DFT results

* Os-Al compound OsAl (Pm-3m), vacancy-mediated migration of molybdenum, starting from an Mo_Os–V_Os pair, whose minimum-energy arrangement puts Mo on the Al sublattice: optB86b-vdW on r²SCAN geometries (remark: not checked against measurements; the host rearranges differently round the pair and the lone vacancy) vacancy–solute binding energy, positive for attraction 0.40 eV
* molybdenum silicide MoSi2 (I4/mmm), vacancy-mediated migration of calcium, substitutional on the Si site, paired with V_Si: optB86b-vdW on r²SCAN geometries (remark: not checked against measurements; may not be converged with the cell's size) vacancy–solute binding energy, positive for attraction 0.89 eV
* zirconium carbide ZrC (Fm-3m), vacancy-mediated migration of bismuth, substitutional on the C site, paired with V_C: DFT (r2SCAN) (remark: not checked against measurements) vacancy–solute binding energy, positive for attraction 0.23 eV
* Ti3SiC2 (P63/mmc), vacancy-mediated migration of yttrium, substitutional on the Si site, paired with V_Si: optB86b-vdW on r²SCAN geometries (remark: not checked against measurements) vacancy–solute binding energy, positive for attraction -0.07 eV
* iridium silicide IrSi (Pnma), vacancy-mediated migration of gold, substitutional on the Ir site, paired with an Ir vacancy, b < a < c setting: DFT (r2SCAN) (remark: not checked against measurements) vacancy–solute binding energy, positive for attraction 0.06 eV
* tungsten silicide WSi2 (I4/mmm), vacancy-mediated migration of scandium, substitutional on the W site, paired with V_W: PBEsol on r²SCAN geometries (remark: not checked against measurements; may not be converged with the cell's size) vacancy–solute binding energy, positive for attraction 0.12 eV
* hafnium boride HfB2 (P6/mmm), vacancy-mediated migration of iridium, substitutional on the Hf site, paired with V_Hf: RPBE on r²SCAN geometries (remark: not checked against measurements; may not be converged with the cell's size) vacancy–solute binding energy, positive for attraction 0.55 eV
* niobium nitride Nb4N3 (I4/mmm), vacancy-mediated migration of hafnium, substitutional on the Nb site, paired with V_Nb: DFT (r2SCAN) (remark: not checked against measurements) vacancy–solute binding energy, positive for attraction 0.08 eV
* Ti2CN (I41/amd), vacancy-mediated migration of sodium, ordered alloy, substitutional on the Ti site, paired with a Ti vacancy: DFT (r2SCAN) (remark: not checked against measurements) vacancy–solute binding energy, positive for attraction -0.07 eV
* ruthenium silicide RuSi (Pm-3m), vacancy-mediated migration of iron, substitutional on the Si site, paired with V_Si: PBEsol on r²SCAN geometries (remark: not checked against measurements) vacancy–solute binding energy, positive for attraction -0.07 eV
* titanium nitride TiN (Fm-3m), vacancy-mediated migration of osmium, substitutional on the N site, paired with V_N: optB86b-vdW on r²SCAN geometries (remark: not checked against measurements) vacancy–solute binding energy, positive for attraction 0.13 eV
* molybdenum carbide MoC (P-6m2), vacancy-mediated migration of sodium, substitutional on the Mo site, paired with V_Mo: RPBE on r²SCAN geometries (remark: not checked against measurements; the host rearranges differently round the pair and the lone vacancy) vacancy–solute binding energy, positive for attraction 1.16 eV
* Ru-Ti compound RuTi (Pm-3m), vacancy-mediated migration of silicon, substitutional on the Ru site, paired with V_Ru: PBEsol on r²SCAN geometries (remark: not checked against measurements; a structure wasn't relaxed in its final electronic state) vacancy–solute binding energy, positive for attraction 0.20 eV
* titanium aluminum carbide Ti2AlC (P63/mmc), vacancy-mediated migration of hafnium, substitutional on the Al site, paired with V_Al: PBEsol on r²SCAN geometries (remark: not checked against measurements) vacancy–solute binding energy, positive for attraction 0.02 eV
* cobalt silicide CoSi2 (Fm-3m), vacancy-mediated migration of beryllium, substitutional on the Si site, paired with V_Si: RPBE on r²SCAN geometries (remark: not checked against measurements) vacancy–solute binding energy, positive for attraction 0.04 eV
* MoP (P-6m2), Os migration by the vacancy mechanism, on P's site, paired with a vacancy of P: RPBE on r²SCAN geometries (remark: not checked against measurements; the host rearranges differently round the pair and the lone vacancy) vacancy–solute binding energy, positive for attraction 0.90 eV